DFT results

r2SCAN gives H_i in a-In-Al-Zn-O (In:Al:Zn = 3:1:2) (154-atom cell, configuration 3) (remark: a learned potential made the glass; the activation energy is too high, to judge by measurements on In-Ga-Zn oxides) an activation energy for long-range migration out of the deepest trap site, charge +1 of 1.45 eV.

DD-PBE0 gives interstitial H in non-crystalline Sn-Zn oxide of metal ratio Sn:Zn = 1:2 (154-atom cell, configuration 3) (remark: a learned potential made the glass; the activation energy is too high, to judge by measurements on In-Ga-Zn oxides) an activation energy for long-range migration out of the deepest trap site, charge +1 of 1.30 eV.

HSE06 (relaxed in HSE06) gives H_i in a-In-Ga-Zn-O (In:Ga:Zn = 1:2:1) (171-atom cell, configuration 6) (remark: a learned potential made the glass; the activation energy is too high, to judge by measurements) an activation energy for long-range migration out of the deepest trap site, charge +1 of 0.94 eV.

HSE06 (relaxed in HSE06) gives interstitial H in non-crystalline In-Sn oxide of metal ratio In:Sn = 9:1 (153-atom cell, configuration 3) (remark: a learned potential made the glass; the activation energy is too high, to judge by measurements on In-Ga-Zn oxides) an activation energy for long-range migration out of the deepest trap site, charge +1 of 1.26 eV.

HISS predicts that interstitial H in amorphous In-Ti oxide (In:Ti = 5:1) (mean over samples) (remark: a learned potential made the glass; the activation energy is too high, to judge by measurements on In-Ga-Zn oxides) has an activation energy for long-range migration out of the deepest trap site, charge +1 of 1.46 eV.

HSE06 predicts that interstitial H in non-crystalline In-W oxide of metal ratio In:W = 14:1 (156-atom cell, configuration 6) (remark: a learned potential made the glass; the activation energy is too high, to judge by measurements on In-Ga-Zn oxides) has an activation energy for long-range migration out of the deepest trap site, charge +1 of 1.51 eV.

HISS gives interstitial H in amorphous In2O3 (in cells of 150 atoms) (averaged across samples) (remark: a learned potential made the glass; the activation energy is too high, to judge by measurements on In-Ga-Zn oxides) an activation energy for long-range migration out of the deepest trap site, charge +1 of 1.40 eV.

HSE06 (relaxed in HSE06) predicts that O-vacancy defect in an a-In-Zn-O film composition of In:Zn = 1:3 (atomic) (153-atom cell, configuration 1) (remark: a learned potential made the glass; not checked against measurements; corrected for the glass's own relaxation) has an activation energy for long-range migration out of the deepest trap site, charge +2 of 1.50 eV.

DD-PBE0 gives H_i in a-In-Sn-Zn-O (In:Sn:Zn = 4:1:1) (150-atom cell, configuration 5) (remark: a learned potential made the glass; the activation energy is too high, to judge by measurements on In-Ga-Zn oxides) an activation energy for long-range migration out of the deepest trap site, charge +1 of 1.42 eV.

HISS predicts that H_i in a-In-Hf-Zn-O (In:Hf:Zn = 3:1:2) (145-atom cell, configuration 2) (remark: a learned potential made the glass; the activation energy is too high, to judge by measurements on In-Ga-Zn oxides) has an activation energy for long-range migration out of the deepest trap site, charge +1 of 1.31 eV.

DD-PBE0 predicts that interstitial H in non-crystalline In-Si oxide of metal ratio In:Si = 14:1 (averaged across samples) (remark: a learned potential made the glass; the activation energy is too high, to judge by measurements on In-Ga-Zn oxides) has an activation energy for long-range migration out of the deepest trap site, charge +1 of 1.29 eV.

DD-PBE0 predicts that H_i in a-In-Sn-Zn-O (In:Sn:Zn = 1:1:1) (averaged across samples) (remark: a learned potential made the glass; the activation energy is too high, to judge by measurements on In-Ga-Zn oxides) has an activation energy for long-range migration out of the deepest trap site, charge +1 of 1.44 eV.

r2SCAN gives H_i in a melt-quenched a-InGaZnO₄ model, dT/dt = -3 K/ps during the quench (168-atom cell, configuration 6) (remark: a learned potential made the glass; the activation energy is too high, to judge by measurements) an activation energy for long-range migration out of the deepest trap site, charge +1 of 1.28 eV.